First-principles data

With PBE, we obtain for CoRhAs [Pnma, orthorhombic] (+3.6% strain along the [010] axis, no transverse cell relaxation) a D(E) averaged from about 0.4 eV below to about 0.4 eV above E$_{F}$ of 0.855 states/eV per atom, a spin polarization P close to the Fermi level of -27.79 %, a maximum local spin moment of 0.458 μB and a uniaxial stress (tension positive) of 9.001 GPa.
Calculations on vanadium monoxide [I4/mmm, tetragonal] (P = 4 GPa) with RPBE yield a D(E) averaged from about 0.4 eV below to about 0.4 eV above E$_{F}$ of 0.494 states/eV per atom and a maximum local spin moment of 2.009 μB.
With PBE, we obtain for Ga$_{3}$Sb$_{3}$N$_{4}$As$_{2}$ [Cm, monoclinic] (in the Ga$_{3}$Al$_{3}$N$_{4}$As$_{2}$ lattice) a D(E) averaged from about 0.4 eV below to about 0.4 eV above E$_{F}$ of 0.144 states/eV per atom.
Calculations on Al$_{8}$Pt$_{3}$Ti [C222, orthorhombic] with WC yield a D(E) averaged from about 0.4 eV below to about 0.4 eV above E$_{F}$ of 0.480 states/eV per atom.
With LAK, we obtain for Co$_{8}$SiGe$_{3}$ [P$\bar{6}$m2, hexagonal] (P = 7.5 GPa) a D(E) averaged from about 0.4 eV below to about 0.4 eV above E$_{F}$ of 0.832 states/eV per atom.
Calculations on W$_{2}$RbO$_{6}$ [Fd$\bar{3}$m, cubic] (+1.6% biaxial strain in (001), no Poisson relaxation) with LDA (remark: doubtful: the average over energy may be far from the value at the Fermi level itself, and can even change the other way) yield a D(E) averaged from about 0.4 eV below to about 0.4 eV above E$_{F}$ of 0.501 states/eV per atom.
With rVV10, we obtain for Mo$_{2}$SnTaSe$_{8}$ [P$\bar{6}$m2, hexagonal] a D(E) averaged from about 0.4 eV below to about 0.4 eV above E$_{F}$ of 0.377 states/eV per atom.
Measurements on unstrained Fe (γ (fcc)) find an ordered moment of 0.7 μB (for Fe, precipitates in fcc copper, 1.5-4.6 K, neutron diffraction). With PBEsol, we obtain for iron [I4/mmm, tetragonal] ((001) biaxial strain, ε = -1.5%) a D(E) averaged from about 0.4 eV below to about 0.4 eV above E$_{F}$ of 1.244 states/eV per atom, a maximum local spin moment of 1.283 μB, a strain energy per atom of 8.282 meV/atom and an average of the two in-plane principal stresses (tension taken as positive) of -8.801 GPa.
With r²SCAN, we obtain for Ti2ZrNbGe2Si6 [C222] (+1.6% biaxial strain in the (010) plane) a D(E) averaged from about 0.4 eV below to about 0.4 eV above E$_{F}$ of 0.284 states/eV per atom and an average of the two in-plane principal stresses (tension taken as positive) of 4.484 GPa.
Calculations on HfNi12Ga3 [P4/mmm] (+1% biaxial strain in the (001) plane) with LDA (remark: doubtful) yield a D(E) averaged from about 0.4 eV below to about 0.4 eV above E$_{F}$ of 0.763 states/eV per atom.
With PBE+D3(BJ), we obtain for S2Se2VW [P3m1] a D(E) averaged from about 0.4 eV below to about 0.4 eV above E$_{F}$ of 0.311 states/eV per atom, a spin polarization P close to the Fermi level of -21.59 % and a maximum local spin moment of 0.757 μB.
With PBE, we obtain for Hf5ZrN6 [P2/m] (+2.25% shear strain between [010] and [001]) a D(E) averaged from about 0.4 eV below to about 0.4 eV above E$_{F}$ of 0.297 states/eV per atom, a strain energy per atom of 3.538 meV/atom and a shear stress of 4.352 GPa.